Calculated properties

compound  space group  system  theory  result  expt.
TaV₅C₃  C2/m  -  r2SCAN  spin polarisation of the current, negative for the minority spin 0.00 %; lowest plasma frequency of any direction 3.26 eV; highest plasma frequency of any direction 3.85 eV; resistivity times mean free path 12.0 10⁻¹⁶ Ω m²; resistivity times mean free path, along the best axis 10.6 10⁻¹⁶ Ω m²; resistivity times mean free path, along the worst axis 13.8 10⁻¹⁶ Ω m²  -
MnCoSi₄  Cmce  -  Meep, on r2SCAN with the gap of HSE06  wire-grid extinction ratio at 365 nm 55.2 dB  -
La4PtCSe2  R-3m  -  r2SCAN  volume 27 Å³ per atom  -
paramelaconite (Cu₄O₃)  -  -  r2SCAN+U  density 6.02 g/cm³; energy above competing phases 4 meV/atom  density 6.04 g/cm³ (paramelaconite, tetragonal)
MgAl₂As₂  R-3m  -  r2SCAN  bulk modulus 68 GPa  -
Cu2SnS4  R-3m  -  Meep, on r2SCAN  wire-grid extinction ratio at 193 nm 28.0 dB; wire-grid transmittance at 193 nm 28 %  -
zinc blende beryllium telluride  -  temperature: 300  Boltzmann equation in r2SCAN  mean lattice thermal conductivity in r2SCAN at 300 K 77.5 W/(m K); lattice thermal conductivity in its worst direction at 300 K by the Boltzmann equation in r2SCAN 77.52 W/(m K); ratio of the best direction's lattice thermal conductivity to the worst's at 300 K by the Boltzmann equation in r2SCAN 1.00; mean width of the phonons, as a share of their frequency, at 300 K by the Boltzmann equation in r2SCAN 0.23 %; share of the lattice thermal conductivity that is tunnelling between modes at 300 K by the Boltzmann equation in r2SCAN 0.23 %  -
TiBeSi  P6₃/mmc  -  r2SCAN  resistivity at 300 K 13 μΩ cm  -